DFT results

GW (G0W0@r²SCAN) gives Ca3HfTiO7 (space group I4mm) (at 8 GPa) a calculated energy band gap of 3.82 eV.